an O vacancy with 2 N in place of 2 O beside it near the interface of amorphous SiO2 on amorphous InGaZnO4, 6.4 Å into the amorphous InGaZnO4 from interface 1 | TASK (remark: one site in one model; shallow levels aren't counted; the defect moves or rebonds away from this site; a nearby site is lower; a lower state of another sort isn't counted; includes a wider rearrangement of the stack; a more oxidized form may be more stable) | stable charge state at the a-InGaZnO$_4$ VBM 6 e | charge state of lowest formation energy at the conduction band minimum of amorphous InGaZnO$_4$ 0.00 e